Simulation summary

According to r2SCAN with HSE06 band edges, a substitutional Mn impurity at the Si site (MnSi) in zinc-blende CSi (remark: this method missed its lab check on levels) has an E_ZPL (hole capture, initial charge 0) of 1.54 eV, a relaxation energy for hole capture in charge state 0 of 0.32 eV, an average phonon energy for hole capture in charge state 0 of 79 meV, a lower bound on the Huang–Rhys factor S for hole capture in charge state 0 of 4.0, a classical nonradiative hole-trapping barrier (defect charge 0 before capture) of 1.19 eV and an emission FWHM at 300 K for hole capture in charge state 0 of 0.39 eV.